{"formula": "GaTe", "sg": "R-3m, #166", "case": "uniaxial strain ε = +1.5% along [11-20]", "xc": "rVV10", "density of states within about 0.2 eV of the Fermi level [states/eV per atom]": 0.041, "energy relative to the unstrained cell [meV/atom]": 1.147, "uniaxial stress, positive in tension [GPa]": 0.765}
{"formula": "ScPtPd2", "sg": "P4/mmm, #123", "case": "under 15 GPa", "xc": "r2SCAN", "volume [Å³ per atom]": 14.6}